DFT results

Crystal & Space group & Case & Method & Result \\
\hline
CuIn$_5$Se$_8$ (copper indium selenide) & P$\bar{4}$2m & at 300 kelvin & r2SCAN+rVV10 & κ$_{ph}$ ∥ a 3.5 W/(m K); κ$_L$ along b 3.5 W/(m K); lattice thermal conductivity along [001] 2.8 W/(m K) \\
SrGeS$_2$ & Pm & at 300 kelvin & r²SCAN & κ$_L$ 2.5 W/(m K); isotope-pure lattice thermal conductivity (LTC) 2.6 W/(m K); κ$_{lat}$ (grain size 100 nm) 2.0 W/(m K); phonon thermal diffusivity D$_{ph}$ 1.5 mm²/s; volumetric heat capacity at constant volume 1.65 MJ/(m³ K); mode-heat-capacity-weighted average anharmonic linewidth as a percentage of frequency 3.5 \\
P$_2$Te$_2$O$_9$ & Cc & at 300 kelvin & r²SCAN & κ$_{ph}$ ∥ a 3.2 W/(m K); κ$_L$ along b 2.1 W/(m K); lattice thermal conductivity along [001] 2.3 W/(m K) \\
BaBiRuO$_6$ (barium bismuth ruthenium oxide) & P312 & at 300 kelvin & r²SCAN & κ$_L$ 3.7 W/(m K); isotope-pure lattice thermal conductivity (LTC) 3.7 W/(m K); κ$_{lat}$ (grain size 100 nm) 2.8 W/(m K); phonon thermal diffusivity D$_{ph}$ 1.8 mm²/s; volumetric heat capacity at constant volume 2.02 MJ/(m³ K); mode-heat-capacity-weighted average anharmonic linewidth as a percentage of frequency 1.4 \\